We ran ωB97M-V/SMD//B3LYP-D4 with no outer waters on the reaction of [Zn(H2O)6]²⁺ with C6H8N3O2⁻ in water to give [Zn(C6H8N3O2)(H2O)3]⁺ and 3 H2O (ligand, in any protonation state: L-histidinate) (remark: this method missed its lab check; the method's mean absolute error on like measurements is 9.3 log units) and found that its log10 of the binding constant at 25 °C is 18.1 and its standard Gibbs energy of reaction at 25 °C is -103.5 kJ/mol.

When an ordered monolayer of the sulfonic acid C12H26O3S (R-SO3H → RSO3* + H*, R = dodecyl, H* on a surface anion) on bare rutile SnO2(110) (4.66 molecules per nm², 2 per cell) is calculated with rev-vdW-DF2 (remark: this kind of calculation missed its lab check; sensitive to the slab's thickness; such tilts were far too large; not every molecule is bonded to the surface), the mean tilt of the tails from the surface normal is 36 degrees.

When a gold dopant on an aluminum site (AuAl) in Al4Sb3As in P-43m (atomically ordered alloy, each species in equilibrium with its pure elemental phase) is calculated with hybrid DFT (HSE06) (remark: not checked against measurements), the formation energy with Fermi level in mid gap is 1.83 eV, the most stable charge with Fermi level in mid gap is -1 e, the formation energy with Fermi level at valence band top (charge 0) is 2.11 eV, the formation energy with Fermi level at valence band top (charge -1) is 2.54 eV and the formation energy with Fermi level at valence band top (charge -2) is 3.44 eV.

We ran ωB97M-V/C-PCM//B3LYP-D4 on aqueous-phase scission of the silicon–germanium bond in SiH2(OH)-GeH3 (a molecular model for SiGe) by the F⁻ ion (3 additional explicit water molecules, 1 M etchant, associative mechanism) (remark: this method missed its lab check; no saddle was found, so a constrained structure stands in for it) and found that its Gibbs energy of the first transition state relative to the separated reactants (Si-F forms, 25 °C) is 29.9 kJ/mol.